Computed values

formula  method  remark  result
the reaction SiH3N(CH3)2* → SiH2N(CH3)2* + H* on Si-terminated Mo5Si3(110)  rev-vdW-DF2  this method missed its lab check; no saddle was found on the path  Ea along the proposed path (from the adsorbed reactant) 0.00 eV; highest energy on the proposed pathway, relative to the vapor-phase reactant -1.50 eV
the reaction Al(C2H5)Br2* → Al(C2H5)Br* + Br* on Al-terminated Al3Ta(110)  RPBE//rev-vdW-DF2  no saddle was found on the path; the top lies below the separated reactants or products  Ea along the proposed path (from the adsorbed reactant) 0.28 eV; highest energy on the proposed pathway, relative to the vapor-phase reactant -0.88 eV
dissociation of Ta(NH2)I3* into Ta(NH)I3* and H* on N-terminated ε-TaN(10-11)  r2SCAN+rVV10//rev-vdW-DF2  the same calculation in rev-vdW-DF2 missed its lab check; the barrier may be far too high, as the path may not begin at the reactant's lowest pose; no saddle was found on the path; a reactant or product has no intact minimum; further bonds break past the saddle  Ea along the proposed path (from the adsorbed reactant) 0.73 eV
MoOF3(ads) → MoOF2(ads) + F(ads) on the Mo(111) surface  rev-vdW-DF2  this method missed its lab check; no saddle was found on the path; the top lies below the separated reactants or products  Ea along the proposed path (from the adsorbed reactant) -0.01 eV
elementary step ScI* → Sc* + I* on the (111) surface of Al3Sc with mixed Al/Sc termination  optB88-vdW//rev-vdW-DF2  the same calculation in rev-vdW-DF2 missed its lab check; no saddle was found on the path  Ea along the proposed path (from the adsorbed reactant) 0.90 eV
decomposition of surface-bound RuH2(PF3) to RuH2* and PF3* on Ru/Si-terminated CsCl-type RuSi (110)  r2SCAN+rVV10//rev-vdW-DF2  the same calculation in rev-vdW-DF2 missed its lab check; no saddle was found on the path  Ea along the proposed path (from the adsorbed reactant) 0.63 eV
*SiBr2N(CH3)2 → *SiBrN(CH3)2 + *Br on Mo3Si(110) (Si-terminated)  optB88-vdW//rev-vdW-DF2  the same calculation in rev-vdW-DF2 missed its lab check; no saddle was found on the path  Ea along the proposed path (from the adsorbed reactant) 0.22 eV
the reaction O3* → O2* + O* on Ir(111)  rev-vdW-DF2  this method missed its lab check; it probably has a faster way to split; no saddle, as the path falls straight to the products; the top lies below the separated reactants or products  Ea along the proposed path (from the adsorbed reactant) -0.01 eV; highest energy on the proposed pathway, relative to the vapor-phase reactant -2.68 eV